{"formula": "tetragonal AgCuInGaSe4", "sg": "I-4, tetragonal", "case": "lead on the copper site, 1 in 4", "xc": "PBEsol+D3(BJ)", "calculated energy separation between the highest filled and lowest empty states [eV]": 0.000}
{"formula": "chalcopyrite AgGaS2", "sg": "I-42d", "case": "Cr substituting for Ag, 1 in 8", "xc": "HSE06", "calculated energy separation between the highest filled and lowest empty states [eV]": 0.840, "net spin magnetic moment per cell [Bohr magnetons]": 5, "maximum site-projected spin moment [Bohr magnetons]": 4.143}
{"formula": "triclinic Eu2CoS2Te2O14", "sg": "P-1, triclinic", "xc": "r2SCAN", "calculated energy separation between the highest filled and lowest empty states [eV]": 0.000}
{"formula": "two-layer pseudowollastonite (monocalcium silicate)", "sg": "C2/c, monoclinic", "case": "copper on the calcium site (site 2 of 2), 1 in 6", "xc": "HSE06+SOC", "calculated energy separation between the highest filled and lowest empty states [eV]": 3.836, "net spin magnetic moment per cell [Bohr magnetons]": 0.995, "maximum site-projected spin moment [Bohr magnetons]": 0.772, "maximum absolute m_orb over all atomic sites [Bohr magnetons]": 0.101}
{"formula": "tetragonal NaBa4CuC2O10", "sg": "I-42m, tetragonal", "xc": "r2SCAN", "calculated energy separation between the highest filled and lowest empty states [eV]": 1.529}
{"formula": "stannite Cu2HgSiTe4", "case": "silver on the copper site, 1 in 8", "xc": "r2SCAN+SOC", "calculated energy separation between the highest filled and lowest empty states [eV]": 0.116}
{"formula": "tetragonal Ag6GeSO8", "sg": "I41/amd, tetragonal", "case": "gold on the silver site (5-fold site), 1 in 12", "xc": "HSE06", "calculated energy separation between the highest filled and lowest empty states [eV]": 1.169}
{"formula": "stannite copper zinc tin sulfide", "case": "platinum on the tin site, 1 in 4", "xc": "r2SCAN", "calculated energy separation between the highest filled and lowest empty states [eV]": 0.000}
{"formula": "Cu2ZnGeTe4", "sg": "I-4", "case": "Ti substituting for Cu (site 2 of 2), 1 in 8", "xc": "PBEsol", "calculated energy separation between the highest filled and lowest empty states [eV]": 0.000}
{"formula": "rhombohedral Ga3NP2", "sg": "R3, rhombohedral", "case": "sulfur on the phosphorus site (site 2 of 2), 1 in 8", "xc": "HSE06", "calculated energy separation between the highest filled and lowest empty states [eV]": 0.000}
{"formula": "orthorhombic Ta2Ir2AlSb", "sg": "Fdd2, orthorhombic", "case": "neutral tantalum-on-aluminum antisite, 24-atom cell", "xc": "optB88-vdW", "calculated energy separation between the highest filled and lowest empty states [eV]": 0.000}
{"formula": "Si7Ge3Sn4", "sg": "P1", "case": "Sb substituting for Sn (next to 1 Si and 3 Sn), 1 in 8", "xc": "rev-vdW-DF2", "calculated energy separation between the highest filled and lowest empty states [eV]": 0.000}
{"formula": "Ge5Si7", "sg": "P2", "case": "neutral Si vacancy (site 3 of 5), 48-atom cell", "xc": "r2SCAN+rVV10", "calculated energy separation between the highest filled and lowest empty states [eV]": 0.000}
{"formula": "orthorhombic BeB2C2", "sg": "Pmmn, orthorhombic", "case": "neutral beryllium-on-boron antisite (site 3 of 3), 40-atom cell", "xc": "r2SCAN", "calculated energy separation between the highest filled and lowest empty states [eV]": 0.000}
{"formula": "kaliochalcite (KH3Cu2S2O10)", "xc": "HSE06", "calculated energy separation between the highest filled and lowest empty states [eV]": 3.861, "maximum site-projected spin moment [Bohr magnetons]": 0.777}
{"formula": "orthorhombic Zr2N2O", "sg": "Immm, orthorhombic", "case": "vanadium on the zirconium site, under +3% of biaxial strain in the (100) plane (on the ordered crystal's own axes), 25% V", "xc": "GW (G0W0@r2SCAN)", "calculated energy separation between the highest filled and lowest empty states [eV]": 1.397}